{"compound": "ZrTaC", "space_group": "#160", "method": "hybrid DFT (HSE06)", "ΘD (elastic) [K]": 289.9}
{"compound": "trigonal BaSi2", "space_group": "P-3m1", "method": "DFT-PBEsol", "ΘD (elastic) [K]": 342.4, "experimental value": "BaSi2 (Pnma): Debye temperature = 260 K"}
{"compound": "La2Mn2O3Te2", "space_group": "#71", "method": "DFT-PBEsol", "ΘD (elastic) [K]": 308.9}
{"compound": "MgCd3Pd6Si2", "space_group": "#160", "method": "PET-MAD-S 1.6 (machine-learned potential)", "ΘD (elastic) [K]": 307.8}
{"compound": "Na2LiAgBe4Sb4", "space_group": "C2/m", "method": "PET-OMat-S (machine-learned potential)", "ΘD (elastic) [K]": 203.7}
{"compound": "Cs2TeN2", "space_group": "R-3m", "method": "DFT (LDA)", "ΘD (elastic) [K]": 130.2}
{"compound": "WPtNi2", "space_group": "#119", "method": "DFT-PBEsol", "ΘD (elastic) [K]": 378.4}
{"compound": "BaYPt2", "space_group": "#123", "method": "hybrid DFT (HSE06)", "ΘD (elastic) [K]": 184.8}